Task: estimate the DFT (PBEsol) result for Al3In5Ga2As4Sb6 (Pm).
Answer: formation energy -0.14 eV/atom

Q: What does PBE+rVV10L give for Hf₃VSe₈ (C2/m) (remark: doubtful: it includes the strain energy of another functional's geometry)?
A: The formation energy is -1.11 eV/atom.

Task: estimate the DFT (PBEsol) result for wurtzite cadmium selenide.
Answer: formation energy -0.56 eV/atom
Experiment gives it a formation enthalpy of -144.8 kJ/mol, or -0.7504 eV/atom (hexagonal, 298 K).

Task: estimate the DFT (PBEsol) result for LaEuP₂O₈ (I4̄m2).
Answer: formation energy -2.98 eV/atom

Task: estimate the PET-OMat-S (machine-learned potential) result for a freestanding sheet of SnGeSeTe (Pm) (number of layers: 1) (remark: doubtful: it includes the strain energy of another functional's geometry).
Answer: formation energy -0.21 eV/atom

Task: estimate the DFT (r2SCAN) result for Sc₂YAlSi₄O₁₄ (C2).
Answer: formation energy -3.35 eV/atom

Q: What does DFT (r2SCAN) give for PbCaZrTiO₆ (I4̄)?
A: The formation energy is -3.08 eV/atom.

Q: What does PW91 give for In₂GaAlN₄ (Pm) (remark: doubtful: it includes the strain energy of another functional's geometry)?
A: The formation energy is -0.42 eV/atom.

Task: estimate the DFT (PBEsol) result for BNbO₄ (I4₁/amd).
Answer: formation energy -2.70 eV/atom

Task: estimate the DFT (PBEsol) result for CuRh₃ (Pm3̄m).
Answer: formation energy 0.12 eV/atom

Task: estimate the rev-vdW-DF2 result for SnSi₂Ge₃ (P3m1) (remark: doubtful: it includes the strain energy of another functional's geometry).
Answer: formation energy 0.09 eV/atom

Task: estimate the SevenNet-0 (machine-learned potential) result for RuPd₂NiGe₂ (P4/nmm).
Answer: formation energy -0.40 eV/atom

Q: What does DFT (r2SCAN) give for K4Br3Cl (Im-3m)?
A: The formation energy is -2.06 eV/atom.

Task: estimate the WC result for SrBiSbO₆ (P312).
Answer: formation energy -1.66 eV/atom

Task: estimate the DFT-LDA result for TaS2 (R-3m) (remark: doubtful: it includes the strain energy of another functional's geometry).
Answer: formation energy -1.20 eV/atom
Measurements on TaS2 (phase not stated) find a formation enthalpy of -84.6 kcal/mol (298 K).

Q: What does DFT (r2SCAN) give for a freestanding sheet of TiPt₂TeSSe₄?
A: The formation energy is -0.62 eV/atom.

Q: What does SevenNet-l3i5 (machine-learned potential) give for CoMnCTe (Pmn2₁)?
A: The formation energy is 0.16 eV/atom.

Task: estimate the PW91 result for MgBe₂B₂O₆ (Pnnm) (remark: doubtful: it includes the strain energy of another functional's geometry).
Answer: formation energy -2.49 eV/atom

Q: What does DFT (PBE) give for aluminum niobate (Pbcn) (remark: doubtful: it includes the strain energy of another functional's geometry)?
A: The formation energy is -2.76 eV/atom.

Q: What does SevenNet-l3i5 (machine-learned potential) give for a freestanding sheet of niobium diselenide (P6₃/mmc) (number of layers: 1) (remark: doubtful: it includes the strain energy of another functional's geometry)?
A: The formation energy is -0.83 eV/atom.

Task: estimate the DFT-LDA result for LaNi₂P₂ (I4/mmm) (remark: doubtful: it includes the strain energy of another functional's geometry).
Answer: formation energy -1.02 eV/atom

Q: What does PBE+D3 give for Ga₂Al₄AsPSb₄ (P3m1) (remark: doubtful: it includes the strain energy of another functional's geometry)?
A: The formation energy is -0.22 eV/atom.

Q: What does SevenNet-l3i5 (machine-learned potential) give for MgZn4O5 (R3m)?
A: The formation energy is -1.67 eV/atom.

Q: What does DFT-LDA give for SrPbHfTiO₆ (Pmmm) (remark: doubtful: it includes the strain energy of another functional's geometry)?
A: The formation energy is -3.14 eV/atom.

Task: estimate the MACE-MPA-0 (machine-learned potential) result for La₂Sc₈AlInN₁₂ (C2/m).
Answer: formation energy -1.48 eV/atom

Q: What does DFT-LDA give for a freestanding sheet of Hf₃Zr₂S₁₀ (C2/m) (number of layers: 1) (remark: doubtful: it includes the strain energy of another functional's geometry)?
A: The formation energy is -1.64 eV/atom.

Q: What does DFT (PBE) give for Cs₂TeSe₂ (Cmc2₁)?
A: The formation energy is -0.86 eV/atom.

Task: estimate the DFT (PBE) result for Ta₂W₂CN₃ (Fmm2).
Answer: formation energy -0.66 eV/atom

Task: estimate the DFT (PBEsol) result for Na₂CdS₂ (Ibam).
Answer: formation energy -0.88 eV/atom

Q: What does WC give for GaInO₃ (R3̄) (remark: doubtful: it includes the strain energy of another functional's geometry)?
A: The formation energy is -1.75 eV/atom.

Q: What does PET-MAD-S 1.6+D3(BJ) (machine-learned potential) give for BiSbTe3 (R3m)?
A: The formation energy is -0.22 eV/atom.

Task: estimate the PET-OMAD-S+D3(BJ) (machine-learned potential) result for a freestanding sheet of monoclinic arsenic triselenide (P2₁/c) (number of layers: 1) (remark: doubtful: it relaxed to a cell whose proportions differ from the given one's by over 8%).
Answer: formation energy 0.13 eV/atom